Simulation summary

Formula	System	Theory	Remark	Stable charge with the Fermi level at the VBM of GaN [e]	Stable charge with the Fermi level at the CBM of GaN [e]
N vacancy decorated with 2 F atoms in the interfacial region of SiO₂ on the polar faces of GaN	1.3 Å into the GaN from interface 1, the Ga face, (0001), of GaN against SiO2	DFT (r2SCAN)	one site in one model; shallow levels aren't counted	1	-1
vacant Ga site near the interface of pseudomorphic Al₀.₂₅Ga₀.₇₅N on GaN(0001)	6.2 Å into the GaN from interface 1, the Ga face, (0001), of GaN against Al0.25Ga0.75N, at a site bonded to 4 N	hybrid DFT (HSE06)	one site in one model; shallow levels aren't counted; the defect moves or rebonds away from this site	4	-3
C at the Ga site near the GaN(0001) interface with Al₂O₃ on top	5.9 Å into the GaN from interface 1, the Ga face, (0001), of GaN against Al2O3	HISS	one site in one model; shallow levels aren't counted	2	0.00